{"compound": "W4Te3S5", "system": "2D form", "method": "r2SCAN meta-GGA", "remark": "doubtful", "workfunction [eV]": 5.20}
{"compound": "RhGe", "system": "(100)-cut slab, with a thickness of about 9 Å", "method": "WC", "workfunction [eV]": 4.71}
{"compound": "Ti5NbN6", "space_group": "C2/m", "system": "(100) surface, 4.5 Å film", "method": "r2SCAN meta-GGA", "workfunction [eV]": 3.14}
{"compound": "ZrAgGe", "space_group": "I4/mmm, tetragonal", "system": "(001) surface plane, 21.5 Å thick film", "method": "GGA-PBE", "workfunction [eV]": 3.54}